TiSiC2 (P3m1, no. 156) was studied in DFT (PBE) (remark: doubtful), where its mean electron mass equals 0.69 m_e.
Within PBE+D3(BJ), K4PbCTe (R3m, no. 160) is found to have a mean electron mass of 1.57 m_e.